First-principles data

CoNi2Zn (I4/mmm), (100) surface, 7.1 Å film by hybrid DFT (HSE06) => calculated band gap 0.00 eV
Sc3Ge2 (R-3), neutral interstitial Sc (Sc_{i}), cell size N_atoms = 30 by hybrid DFT (HSE06) => density of states within about 0.4 eV of the Fermi level 0.555 states/eV per atom
ZrIn2Ga (P4/mmm), neutral In vacancy, 32-atom cell by DFT (r2SCAN) => mean outward shift of the defect site's first shell of neighbours -0.078 Å, largest shift of a host atom 0.179 Å
HgI2, neutral Hg vacancy in a sheet, 24-atom cell, Hg-rich by DFT-LDA (remark: doubtful: it includes the strain energy of another functional's geometry) => formation energy 1.53 eV